DFT results

We ran r²SCAN ΔSCF on the Cl-Mo pair (Cl_S–Mo_W) in 2H-WS₂ (2H polytype, at the measured lattice, charge +1, atom: Cl with 1 Mo at 2.46 Å, 2 W at 2.46 Å and 7 S at 3.16 to 3.18 Å, part of the defect) (remark: such values missed their lab check, which had only other elements) and found that its Cl 2p core-level binding energy shift relative to substitutional Cl on the S site in charge state +1 is -0.11 eV, its initial-state Cl 2p binding-energy shift with respect to the Cl_S defect with charge +1 is -0.10 eV and its final-state component of the Cl 2p CLS (vs. Cl_S with q = +1) is -0.01 eV.